monoclinic Zn₃TiVN₅ in P2₁ was studied in r²SCAN, where its modulus of rigidity (G) equals 65 GPa and its Young's modulus E equals 172 GPa.
rhombohedral AlSi₃C₃N in R3m was studied in r2SCAN+rVV10, where its modulus of rigidity (G) equals 177 GPa and its Young's modulus E equals 420 GPa.
orthorhombic Ti₃AlO in Cmcm was studied in r²SCAN, where its modulus of rigidity (G) equals 88 GPa and its Young's modulus E equals 223 GPa.
tetragonal PdPtZn₂ in P4/mmm was studied in r²SCAN, where its modulus of rigidity (G) equals 68 GPa and its Young's modulus E equals 181 GPa.
Within r²SCAN, cubic ordered CoGa₀.₅Al₀.₅ in Fm3̄m is found to have a modulus of rigidity (G) of 118 GPa and a Young's modulus E of 290 GPa.
AgScSe2 in R-3m was studied in r²SCAN, where its modulus of rigidity (G) equals 17 GPa and its Young's modulus E equals 47 GPa.
Within r²SCAN, Pt3In2Se2 in R-3m is found to have a modulus of rigidity (G) of 13 GPa and a Young's modulus E of 38 GPa.
Within r²SCAN, tetragonal Sc₃Pt₄Zn in P4/mmm is found to have a modulus of rigidity (G) of 53 GPa and a Young's modulus E of 143 GPa.
trigonal Sr₂LaY₂Se₄I₂ in P3m1 was studied in r2SCAN+rVV10, where its modulus of rigidity (G) equals 16 GPa and its Young's modulus E equals 43 GPa.
Within r2SCAN+rVV10, NaHgAsS4 in I-4 is found to have a modulus of rigidity (G) of 10 GPa and a Young's modulus E of 27 GPa.
tetragonal ZrVGe in I4/mmm was studied in r²SCAN, where its modulus of rigidity (G) equals 85 GPa and its Young's modulus E equals 211 GPa.
Within r²SCAN, Ti2VMn5Co4Ge4 in P-42m is found to have a modulus of rigidity (G) of 110 GPa and a Young's modulus E of 271 GPa.
Mg2PtH in I4/mcm was studied in r²SCAN, where its modulus of rigidity (G) equals 41 GPa and its Young's modulus E equals 107 GPa.
Within r2SCAN+D4, orthorhombic mercury(II) metavanadate (HgV₂O₆) in Pbca is found to have a modulus of rigidity (G) of 48 GPa and a Young's modulus E of 125 GPa.
CaAl2Ge2 in P-3m1 was studied in r²SCAN, where its modulus of rigidity (G) equals 48 GPa and its Young's modulus E equals 116 GPa.
Within r2SCAN+U, monoclinic vanadium monoxide (VO) in C2/m is found to have a modulus of rigidity (G) of 109 GPa and a Young's modulus E of 270 GPa.
rhombohedral Y₆ZrN₇ in R3̄ was studied in r²SCAN, where its modulus of rigidity (G) equals 137 GPa and its Young's modulus E equals 328 GPa.
Within r²SCAN, monoclinic Sn₄WO₁₁ in P2₁/c is found to have a modulus of rigidity (G) of 87 GPa and a Young's modulus E of 222 GPa.
rhombohedral Hf₁₉N₁₈ in R3̄ was studied in r²SCAN, where its modulus of rigidity (G) equals 160 GPa and its Young's modulus E equals 401 GPa.
Within r²SCAN, G-phase MnAl₁₂ is found to have a modulus of rigidity (G) of 66 GPa and a Young's modulus E of 156 GPa.
Within r²SCAN, monoclinic gallium vanadate (GaVO₄) in Pc is found to have a modulus of rigidity (G) of 11 GPa and a Young's modulus E of 20 GPa.
orthorhombic Sr₂AgInAsPH₂ in Pmna was studied in r²SCAN, where its modulus of rigidity (G) equals 28 GPa and its Young's modulus E equals 70 GPa.
hexagonal Li₂Rh in P6₃/mmc was studied in r²SCAN, where its modulus of rigidity (G) equals 20 GPa and its Young's modulus E equals 53 GPa.
cubic Fe₃Sn in Pm3̄m was studied in r²SCAN, where its modulus of rigidity (G) equals 67 GPa and its Young's modulus E equals 174 GPa.